Simulation summary

Crystal  System  Theory  Remark  Molecular ΔE<sub>ads</sub> (negative for binding) [eV]
methylated amorphous SiO2 (a model of SiOCH), with 2.8 Si-CH3 and 1.4 OH per nm²  WF6 adsorbed, 1.45 nm² cell  HSE06-D3(BJ)//r²SCAN+rVV10  not checked against measurements; one patch of a glass that a learned potential made; the slab may have a lower form  -0.57
W (110), bare  H2 adsorbed on a full inhibitor layer of butanethiol (bound by BuSH → C4H9* + S* + ½ H2; 2.7 per nm²), slab cell with a surface area of 1.48 nm²  r²SCAN+rVV10  this method missed its lab check on layers' densities and losses  -0.08
TiN (100), bare  trichloro(propyl)silane adsorbed, slab cell with a surface area of 1.16 nm²  optB88-vdW//r²SCAN+rVV10  not checked against measurements  -1.82
amorphous Si3N4 with 4.3 NH2 and 4.3 NH per nm²  octylphosphonic acid adsorbed, 2.33 nm² cell  rev-vdW-DF2//r²SCAN+rVV10  not checked against measurements; one patch of a glass that a learned potential made; the slab has a lower form  -1.73
amorphous Al<sub>2</sub>O<sub>3</sub> with 7.2 OH/nm²  GaCl3 adsorbed on a full inhibitor layer of (dimethylamino)trimethylsilane (bound by SiMe3(NMe2) + H* → SiC3H9* + C2H7N; 2.7 per nm²), slab cell with a surface area of 1.11 nm²  r²SCAN+rVV10  not checked against measurements; one patch of a glass that a learned potential made; the slab has a lower form  -1.33
Ru (0001), bare  MoO2Cl2 adsorbed on a full inhibitor layer of ethanol (bound by EtOH → C2H5O* + ½ H2; 5.7 per nm²), less one molecule per cell,, slab cell with a surface area of 1.57 nm²  r²SCAN+rVV10  not checked against measurements; it binds more strongly between the inhibitors; the adsorbed precursor is ionized, so this holds only at about one per cell  -0.69
amorphous HfO<sub>2</sub> with 6.7 OH/nm²  bis(cyclopentadienyl)dimethylhafnium adsorbed on a full inhibitor layer of aniline (bound by aniline + OH* → C6H6N* + H2O; 4.2 per nm²), less one molecule per cell,, slab cell with a surface area of 1.19 nm²  HSE06-D3(BJ)//r²SCAN+rVV10  not checked against measurements; one patch of a glass that a learned potential made  -0.85
amorphous TiO2 with 4.1 OH per nm²  butylphosphonic acid adsorbed, 1.46 nm² cell  rev-vdW-DF2//r²SCAN+rVV10  not checked against measurements; one patch of a glass that a learned potential made  -1.96
Mo (110), bare  bis(ethylbenzene)molybdenum adsorbed on a full inhibitor layer of butanethiol (bound by BuSH → C4H9S* + ½ H2; 5.9 per nm²), slab cell with a surface area of 1.54 nm²  optB88-vdW//r²SCAN+rVV10  not checked against measurements; a structure isn't fully relaxed  -0.65
bare Cu(111)  (cyclopentadienyl)tris(dimethylamido)hafnium adsorbed on a full inhibitor layer of 2,2,6,6-tetramethyl-3,5-heptanedione (enol) (bound by Hthd → C11H19O2* + ½ H2; 1.3 per nm²), less one molecule per cell,, 1.48 nm² cell  optB88-vdW//r²SCAN+rVV10  not checked against measurements  -1.58
clean C54-TiSi<sub>2</sub>(001)  tetrakis(dimethylamido)hafnium adsorbed on a full inhibitor layer of acetylacetone (enol) (bound by Hacac → C5H7O2* + H*; 2.6 per nm²), less one molecule per cell,, slab cell with a surface area of 1.57 nm²  r²SCAN+rVV10  not checked against measurements; the slab has a lower form  -2.41